Compound	Symmetry	Theory	Remark	Formation energy [eV per atom]	experimental value
PbSbTe3	P21/m	SCAN+rVV10	-	-0.1	-
ordered In0.25Ga0.75As0.5Sb0.5	Amm2	SG4	-	-0.1	-
ordered Rb0.5K0.5CuSe	P-3m1	r²SCAN	-	-0.8	-
Hf3TaP4	P3m1	LDA	-	-1.2	-
MgZn5Se4Te2	P31m	AM05	-	-0.6	-
ordered Hg0.8Zn0.2S0.8Se0.2	R3m	GGA-PBEsol	-	-0.3	-
AgAlB4	P6/mmm	TM	-	0.1	-
Au2GeSSe2	Imm2	GGA-PBEsol	-	0.0	-
Na2LaO6I	R-3	r²SCAN+rVV10	-	-1.9	-
BaZnGa2Mg	I-4m2	BEEF-vdW	-	-0.3	-
ordered In0.25Al0.75P	I-42m	WC	doubtful: it includes the strain energy of another functional's geometry	-0.5	-
ReNbB2	Amm2	PET-OMat-S (machine-learned potential)	-	-0.4	-
Mg2CdS2Se	Cmc21	PET-OMat-S (machine-learned potential)	-	-1.1	-
In2BC2	I4/mmm	GGA-PBEsol	-	0.8	-
Ta2NiSi2	Immm	SevenNet-0 (machine-learned potential)	-	-0.6	-
Tl3BiSe3	R3m	GGA-PBEsol	-	-0.3	-
ScAlTa2O8	P2/m	GGA-PBEsol	-	-3.1	-
Pb2SiC3	P3m1	HSE	-	1.2	-
SrZrO3	Pnma	SevenNet-0 (machine-learned potential)	-	-3.3	formation enthalpy -1767.3 kJ/mol, or -3.6634 eV/atom (298 K)
Cs2ZnI3Cl	Immm	GGA-PBEsol	-	-1.4	-
ZrZnAg2	I-4m2	GGA-PBEsol	-	-0.1	-
ordered Ga0.8Al0.2As	I-4	rev-vdW-DF2	doubtful: it includes the strain energy of another functional's geometry	-0.3	-
ordered Hf1.5Zr0.5BS	P3m1	GGA-PBEsol	-	-1.3	-
CaInFeF6	P3m1	HSE	-	-2.8	-